Simulation summary

At the r2SCAN with HSE06 band edges level, interstitial Pt in PbZrO3 (Pbam) (remark: a lower state may be missing; such peaks were too low in GaN) shows a luminescence band maximum for radiative capture of a hole by the defect with charge +1 of 0.95 eV.
At the PBEsol on HSE06 geometries level, Mg on Hf's site next to Ta on Hf's site in monoclinic HfO2 (P21/c) (charge -2, spin 1/2, about C1 symmetry) shows a spin population summed over all Hf atoms of 0.17 electrons, a spin population summed over all Mg atoms of 0.00 electrons, a spin population summed over all O atoms of 0.29 electrons and a spin population summed over all Ta atoms of 0.53 electrons.
At the DD-PBE0 on HSE06 geometries level, an Os dopant on a Ti site in rutile titanium dioxide (P4_2/mnm) (charge +3, spin 1/2, about D2h symmetry) shows a spin population summed over all O atoms of 0.29 electrons, a spin population summed over all Os atoms of 0.65 electrons and a spin population summed over all Ti atoms of 0.06 electrons.
According to r2SCAN, a recoiling Sb atom in GaSb (F-43m) (bonded to 4 Ga, 144-atom cell at 0 K, kicked along [0.75 0.4 1], 54° from pointing at a bonded neighbour, on a line that passes 1.4 Å from the Sb atom 4.1 Å ahead, one trajectory after a recoil of 13.1 eV) (remark: not checked against measurements) has a total formation energy of the relaxed residual defects of 1.40 eV.
At the PBEsol ΔSCF on r2SCAN+rVV10 geometries level, an I atom (bonded to 3 Rh of the surface) of reacted HI (split into I (on Rh) and H (on Rh)) on clean Rh(111) (1.01 nm⁻² coverage) (remark: its lab check passed, but had no case like this; other products may be lower) shows an I 3d5/2 core-level binding energy (CLBE, Fermi-level reference, aligned to one measured peak) of 619.79 eV.
At the LDA level, polar orthorhombic (Pca21) ZrO2 with Zn on 6.25% of the cation sites and W on 6.25% of the cation sites (stress-free, one quasi-random Zr28Zn2W2O64 cell, uniform polarization reversal with the polar and spacer layers swapping roles) (remark: not checked against measurements) shows a relative energy of the reversed state (initial state = 0, dopants not redistributed) of 7.9 meV per formula unit and a ½ΔP on switching, c-axis component of 55.6 μC/cm².
At the rev-vdW-DF2 level, the band of the bend of OH bonded to Si (the higher in wavenumber of 2 such; one mode per cell) at the reacting site before the step Zn-O-H* + HfCl4 → Zn-O-HfCl3* + HCl (earlier: ZnMe2 binds at O-H and loses Me as CH4, then H2O replaces the grafted group's Me with OH, releasing CH4) on α-cristobalite SiO2(101) surface with 4.9 single silanol groups per nm² (slab model with a cell area of 1.6 nm²) (remark: such values missed their lab check in r2SCAN+rVV10) shows an ω_harm of 1127 cm⁻¹.
At the DD-r2SCAN level, the N–Sc complex (N_O–Sc_Zr) in monoclinic zirconium dioxide (P2_1/c) (ground-state structure at each charge state q) (remark: the spin is unsure; not checked against measurements) shows a relaxation volume for q = +2, EF at the VBM of 0.3 Å³, an Ω_rel for q = +2 with EF at the conduction-band minimum of 0.9 Å³, a formation energy shift per percent of tensile biaxial (001) strain, q = +2, at EF = EV of 8 meV/% and a first derivative of the defect formation energy with respect to tensile strain, [100] uniaxial stress, q = +2, Fermi level pinned at the top of the valence band of -12 meV/%.